Computed values

Task: estimate the r2SCAN+rVV10 result for the reaction SiH2I2 → SiH2I* + I* (dissociative adsorption) on unpassivated TiN(100) surface (slab model with a 1.16 nm² lateral cell) (remark: not checked against measurements; its electronic state is in doubt).
Answer: adsorption energy before reaction (negative if bound) -2.57 eV and reaction energy (from the separated reactants to the product) -2.54 eV

Q: What does HSE06-D3(BJ)//r2SCAN+rVV10 with a ωB97M-V cluster correction give for the reaction OH* + tBuOH → OtBu* + H2O (surface group's replacement) on α-cristobalite SiO2(101) surface with 4.9 single silanol groups/nm² (simulation box cross-sectional area: 1.63 nm2) (remark: not checked against measurements)?
A: The adsorption energy before reaction (negative if bound) is -0.94 eV, the reaction energy (from the separated reactants to the separated products) is -0.19 eV, the reaction energy (from the separated reactants to the adsorbed products, before desorption) is -0.81 eV and the desorption energy of the gaseous product is 0.62 eV.

Task: estimate the ωB97M-V//r2SCAN+rVV10 result for the ligand transfer F* + HI → I* + HF, which hands I to a top In atom (originally bonded to 6 F) on (01-12)-oriented InF3 surface (periodic surface cell, 1.17 nm² in area) (remark: not checked against measurements).
Answer: adsorption energy before reaction (negative if bound) -0.38 eV, reaction energy (from the separated reactants to the separated products) -0.60 eV, reaction energy (from the separated reactants to the adsorbed products, before desorption) -1.04 eV and desorption energy of the gaseous product 0.44 eV

Task: estimate the ωB97M-V//r2SCAN+rVV10 result for the reaction AsH2C(CH3)3(g) + Cl* → AsHC(CH3)3* + HCl(g) (exchange with a surface group; the molecule's H atom bonds to the surface group's Cl atom, and the rest of the molecule stays on the surface) at a surface In atom on otherwise clean InAs(110) (a neighbouring As bears H, 1.57 nm² cell) (remark: not checked against measurements).
Answer: adsorption energy before reaction (negative if bound) -1.15 eV and reaction energy (from the separated reactants to the separated products) 0.74 eV

Task: estimate the HSE06-D3(BJ)//r2SCAN+rVV10 with a ωB97M-V cluster correction result for the reaction N-Ti(NMe2)3* + N2H4 → N-Ti(NMe2)2(NHNH2)* + HNMe2 (co-reactant's ligand exchange; following N-H* + Ti(NMe2)4 → N-Ti(NMe2)3* + HNMe2; the grafted Ti is bonded to one NH of the surface) on β-Si3N4(0001) surface with 6.0 NH2/nm² and 6.0 NH/nm² (simulation box cross-sectional area: 1.50 nm2) (remark: not checked against measurements).
Answer: adsorption energy before reaction (negative if bound) -0.61 eV, reaction energy (from the separated reactants to the separated products) -0.05 eV, reaction energy (from the separated reactants to the adsorbed products, before desorption) 0.08 eV and desorption energy of the gaseous product -0.14 eV

Task: estimate the rev-vdW-DF2//r2SCAN+rVV10 result for the ligand transfer F* + Htfac → tfac* + HF (tfac = trifluoroacetylacetonate), which hands tfac to a top Ga atom (originally bonded to 3 F and 2 O) on fluorinated β-Ga2O3 (010) surface with an F coverage of 11.6 nm⁻² (periodic surface cell, 1.37 nm² in area) (remark: not checked against measurements; the surface is metastable, as it has a lower form).
Answer: adsorption energy before reaction (negative if bound) -1.42 eV, reaction energy (from the separated reactants to the separated products) -0.45 eV and reaction energy (from the separated reactants to the separated products, in the surface's lowest form found) -0.59 eV

Q: What does rev-vdW-DF2//r2SCAN+rVV10 give for the etch step H2O2(g) → H2O (near the surface, with no covalent bond to it) + O (on a further Si), with the surface's Si-Si parted, and Si-H formed (the first reaction of H2O2 near the Si-Si back bond of (*Si)3Si(OH)) on Si(111), with one H on each top Si atom (1.15 nm² cell) (remark: not checked against measurements)?
A: The adsorption energy before reaction (negative if bound) is -0.42 eV and the reaction energy (from the separated reactants to the product) is -3.15 eV.

Task: estimate the r2SCAN+rVV10 result for the reaction GeH3SiH3(g) → GeH2SiH3* + H* (dissociative adsorption) at neighbouring atoms of two dimers in one row (bare Ge and bare Ge) on adsorbate-free Ge(001)-(2×1) (slab model with a 2.56 nm² lateral cell) (remark: not checked against measurements).
Answer: adsorption energy before reaction (negative if bound) -0.61 eV and reaction energy (from the separated reactants to the product) -1.64 eV

Task: estimate the RPBE//r2SCAN+rVV10 result for the etch step (*N)(*O)2Si(NH2) + HCl(g) → (*N)(*O)2SiCl + NH3(g) (HCl replacing NH2) on amorphous Si2N2O with NH2, OH and NH surface densities of 1.7, 3.4 and 3.4 nm⁻², respectively (attack on the 1.71 Å bond of the Si with pre-reaction bonds to O (1.63, 1.64 Å) and N (1.71, 1.72 Å), in a cell of 1.18 nm²) (remark: not checked against measurements; a proton is already shared or passed in the adsorbed state; one patch of a glass that a learned potential made; one site of one small amorphous model; the surface is metastable, as it has a lower form).
Answer: adsorption energy before reaction (negative if bound) -0.35 eV

Q: What does rev-vdW-DF2//r2SCAN+rVV10 give for the reaction O-H* + VCl4 → O-VCl3* + HCl (first ligand exchange) on OH-terminated α-Al2O3(0001) with a bridging-OH coverage of 15.3 per nm² (slab model with a 1.37 nm² lateral cell) (remark: not checked against measurements; other bonds change too)?
A: The adsorption energy before reaction (negative if bound) is -1.62 eV, the reaction energy (from the separated reactants to the separated products) is -0.68 eV, the reaction energy (from the separated reactants to the adsorbed products, before desorption) is -1.14 eV and the desorption energy of the gaseous product is 0.46 eV.

Task: estimate the r2SCAN+rVV10 result for the ligand transfer F* + HI → I* + HF, which hands I to a top Al atom (originally bonded to 5 F) on α-AlF3 (11-20) surface (periodic surface cell, 1.39 nm² in area) (remark: not checked against measurements).
Answer: adsorption energy before reaction (negative if bound) -0.62 eV, reaction energy (from the separated reactants to the separated products) 0.36 eV, reaction energy (from the separated reactants to the adsorbed products, before desorption) -0.74 eV and desorption energy of the gaseous product 1.09 eV

Task: estimate the HSE06-D3(BJ)//r2SCAN+rVV10 result for the reaction AsH2C(CH3)3(g) → AsHC(CH3)3* + H* (dissociative adsorption; AsHC(CH3)3 goes to the Ga atom and H to the Sb atom) at two bonded surface atoms (bare Ga and bare Sb) on GaSb(110) surface without adsorbates (slab model with a 1.58 nm² lateral cell) (remark: not checked against measurements).
Answer: adsorption energy before reaction (negative if bound) -1.25 eV and reaction energy (from the separated reactants to the product) -0.92 eV

Q: What does rev-vdW-DF2//r2SCAN+rVV10 give for the reaction O-Ti(NMe2)3* + H2O → O-Ti(NMe2)2(OH)* + HNMe2 (co-reactant's ligand exchange; following O-H* + Ti(NMe2)4 → O-Ti(NMe2)3* + HNMe2; the grafted Ti is bonded to two O and one OH of the surface) on hydroxylated monoclinic ZrO2(001), with 7.5 bridging OH per nm² (simulation box cross-sectional area: 1.07 nm2) (remark: not checked against measurements)?
A: The adsorption energy before reaction (negative if bound) is -0.79 eV, the reaction energy (from the separated reactants to the separated products) is -0.57 eV, the reaction energy (from the separated reactants to the separated products, at the best site found) is -0.85 eV, the reaction energy (from the separated reactants to the adsorbed products, before desorption) is -1.52 eV and the desorption energy of the gaseous product is 0.96 eV.

Task: estimate the HSE06-D3(BJ)//r2SCAN+rVV10 result for the reaction B2H6(g) → BH3* + BH3(g) (dissociative adsorption; one BH3 stays on the Ga atom) at the two atoms of one dimer (bare Ge and bare Ga) on otherwise H-covered Ge(001) with a (2×1) reconstruction (slab model with a 2.56 nm² lateral cell) (remark: not checked against measurements).
Answer: adsorption energy before reaction (negative if bound) -0.44 eV and reaction energy (from the separated reactants to the separated products) 0.66 eV

Q: What does r2SCAN+rVV10 give for the reaction H(g) + NH2* → NH* + H2(g) (abstraction by a radical) at a surface C atom on otherwise H-terminated diamond (111) surface (co-adsorbed H on an adjacent C, slab supercell with 0.88 nm² surface area per side) (remark: not checked against measurements)?
A: The adsorption energy before reaction (negative if bound) is -0.14 eV, the reaction energy (from the separated reactants to the separated products) is -0.31 eV, the reaction energy (from the separated reactants to the adsorbed products, before desorption) is -0.37 eV and the desorption energy of the gaseous product is 0.06 eV.

Q: What does ωB97M-V//r2SCAN+rVV10 give for the reaction PH3(g) → PH2* + H* (dissociative adsorption; PH2 goes to the Ga atom and H to the P atom) at two bonded surface atoms (bare Ga and bare P) on GaAs(110) surface without adsorbates (slab model with a 1.35 nm² lateral cell) (remark: not checked against measurements)?
A: The adsorption energy before reaction (negative if bound) is -0.80 eV and the reaction energy (from the separated reactants to the product) is -0.88 eV.

Q: What does RPBE//r2SCAN+rVV10 give for the reaction SnH4(g) → SnH3* + H* (dissociative adsorption; SnH3 goes to the Sn atom and H to the Ge atom) at the two atoms of one dimer (bare Ge and bare Sn) on otherwise H-covered Ge(001)-2×1 (2.56 nm² cell) (remark: not checked against measurements)?
A: The adsorption energy before reaction (negative if bound) is 0.05 eV and the reaction energy (from the separated reactants to the product, at the best site found) is -1.11 eV.

Task: estimate the ωB97M-V//r2SCAN+rVV10 result for the reaction Ga(CH3)3(g) → Ga(CH3)2* + CH3* (dissociative adsorption; Ga(CH3)2 goes to the As atom and CH3 to the Ga atom) at two bonded surface atoms (bare Ga and bare As) on −1.5% biaxially strained clean GaAs(110) (slab model with a 1.31 nm² lateral cell) (remark: not checked against measurements).
Answer: adsorption energy before reaction (negative if bound) -0.96 eV and reaction energy (from the separated reactants to the product) -1.44 eV

Task: estimate the rev-vdW-DF2//r2SCAN+rVV10 result for the ligand transfer O* + TiF4 → O-TiF3* + F*, which hands F to a top Mg atom (originally bonded to 5 O) on clean MgO(100) slab (periodic surface cell, 1.41 nm² in area) (remark: not checked against measurements).
Answer: adsorption energy before reaction (negative if bound) -1.93 eV and reaction energy (from the separated reactants to the product) 0.12 eV

Q: What does r2SCAN+rVV10 give for the reaction O-H* + Ga(NMe2)3 → O-Ga(NMe2)2* + HNMe2 (first ligand exchange) on hydroxylated wurtzite ZnO(0001) surface with a bridging OH density of 5.6 nm⁻² (slab model with a 1.08 nm² lateral cell) (remark: not checked against measurements; a more strongly bound state lies off this path; the polar slab has an unscreened field)?
A: The adsorption energy before reaction (negative if bound) is -2.66 eV.

Task: estimate the rev-vdW-DF2//r2SCAN+rVV10 result for the reaction SiH2Cl2(g) → SiH2Cl* + Cl* (dissociative adsorption; SiH2Cl goes to the In adatom and Cl to the In rest atom) at an adatom and the nearest rest atom (bare In and bare In) on clean InN(0001) with a 2×2 In-adatom reconstruction (slab model with a 1.30 nm² lateral cell) (remark: not checked against measurements; its electronic state is in doubt).
Answer: adsorption energy before reaction (negative if bound) -0.46 eV

Q: What does r2SCAN+rVV10 give for the etch step (*Ge)SiCl3 + H(g) → *Ge• + SiHCl3(g) (H• breaking the last Si-Ge back bond, from the Si side; once the site has reacted with 2 Cl2) on dimerized Si0.5Ge0.5(100)-(2×1) with all dimer atoms singly capped by chlorine (at a site with one Si that starts bonded to Cl at 2.07, Cl at 2.07, Cl at 2.08, Cl at 2.69 and Ge at 2.55 Å, whose 2.55 Å bond breaks, 1.22 nm² cell) (remark: not checked against measurements; includes the strain of a crowded layer; one random arrangement of the alloy)?
A: The adsorption energy before reaction (negative if bound) is -0.06 eV and the reaction energy (from the separated reactants to the separated products, at the best site found) is -3.65 eV.

Task: estimate the RPBE//r2SCAN+rVV10 result for the ligand transfer F* + Si(CH3)3(NMe2) → NMe2* + SiF(CH3)3, which hands NMe2 to a top Hf atom (originally bonded to 5 F and 3 O) on F-covered monoclinic HfO2(-111), 18.3 F atoms/nm² (periodic surface cell, 1.31 nm² in area) (remark: not checked against measurements; the starting site has a lower form; the surface is metastable, as it has a lower form).
Answer: adsorption energy before reaction (negative if bound) 0.54 eV, reaction energy (from the separated reactants to the separated products) 0.27 eV, reaction energy (from the separated reactants to the adsorbed products, before desorption) 0.29 eV, desorption energy of the gaseous product -0.03 eV and reaction energy (from the separated reactants to the separated products, in the surface's lowest form found) 0.10 eV

Q: What does r2SCAN+rVV10 give for the reaction O-H* + MgCp2 → O-Mg(C5H5)* + CpH (first ligand exchange) on hydroxylated anatase TiO2(001), OH_t density = 4.7 nm⁻² (t = terminal) (slab model with a 1.28 nm² lateral cell) (remark: not checked against measurements; a structure isn't fully relaxed)?
A: The adsorption energy before reaction (negative if bound) is -0.98 eV.

Q: What does r2SCAN+rVV10 give for the ligand transfer O* + SOF2 → O-SOF* + F*, which hands F to a top Mo atom (originally bonded to 6 O) on bare α-MoO3(010) (1.29 nm² cell) (remark: not checked against measurements; the slab may be too thin)?
A: The adsorption energy before reaction (negative if bound) is -0.28 eV and the reaction energy (from the separated reactants to the product) is 0.27 eV.

Q: What does rev-vdW-DF2//r2SCAN+rVV10 give for the reaction OH* + N2H4 → NHNH2* + H2O (surface group's replacement) on hydroxylated bixbyite In2O3(111), OH_br density = 3.4 nm⁻² (br = bridging) (slab model with a 1.78 nm² lateral cell) (remark: not checked against measurements)?
A: The adsorption energy before reaction (negative if bound) is -1.27 eV, the reaction energy (from the separated reactants to the separated products) is -0.29 eV, the reaction energy (from the separated reactants to the adsorbed products, before desorption) is -0.88 eV and the desorption energy of the gaseous product is 0.59 eV.

Task: estimate the HSE06-D3(BJ)//r2SCAN+rVV10 result for the etch step CH2F2(g) → CH2F (on 1 P) + F (on 1 Ga) (CH2F2 breaking its C-F bond) on clean GaP(110) slab (periodic surface cell, 1.25 nm² in area) (remark: not checked against measurements).
Answer: adsorption energy before reaction (negative if bound) -0.35 eV and reaction energy (from the separated reactants to the product) -1.24 eV

Q: What does RPBE//r2SCAN+rVV10 give for the etch step CF3I(g) → CF3 (near the surface, with no covalent bond to it) + I (on 2 Ni) (CF3I breaking its C-I bond) on clean NiO(100) slab (periodic surface cell, 1.38 nm² in area) (remark: not checked against measurements; no Hubbard U)?
A: The adsorption energy before reaction (negative if bound) is 0.26 eV.

Task: estimate the RPBE//r2SCAN+rVV10 result for the reaction GaCl3(g) → GaCl2* + Cl* (dissociative adsorption; GaCl2 goes to the P atom and Cl to the In atom) at two bonded surface atoms (bare In and bare P) on InP(110) surface without adsorbates (slab model with a 1.47 nm² lateral cell) (remark: not checked against measurements).
Answer: adsorption energy before reaction (negative if bound) -1.28 eV and reaction energy (from the separated reactants to the product) -0.64 eV

Q: What does HSE06-D3(BJ)//r2SCAN+rVV10 give for the reaction O-H* + Si2Cl6 → O-Si(SiCl3)Cl2* + HCl (first ligand exchange; SiCl3 = trichlorosilyl) on hydroxyl-terminated hexagonal La2O3(0001) with a surface OH density of 10.0 nm⁻² (slab model with a 1.20 nm² lateral cell) (remark: not checked against measurements)?
A: The adsorption energy before reaction (negative if bound) is -3.05 eV, the reaction energy (from the separated reactants to the separated products) is -1.76 eV and the reaction energy (from the separated reactants to the separated products, at the best site found) is -2.53 eV.

Q: What does HSE06-D3(BJ)//r2SCAN+rVV10 give for the reaction WF6 → WF5* + F* (dissociative adsorption) on unpassivated GaN(10-10) surface (slab model with a 0.99 nm² lateral cell) (remark: not checked against measurements)?
A: The adsorption energy before reaction (negative if bound) is -2.56 eV and the reaction energy (from the separated reactants to the product) is -2.48 eV.

Q: What does HSE06-D3(BJ)//r2SCAN+rVV10 give for the ligand transfer F* + ZrCl4 → Cl* + ZrFCl3, which hands Cl to a top Li atom (originally bonded to 5 F) on (100)-oriented LiF surface (periodic surface cell, 1.18 nm² in area) (remark: not checked against measurements)?
A: The adsorption energy before reaction (negative if bound) is -1.30 eV and the reaction energy (from the separated reactants to the separated products) is -0.03 eV.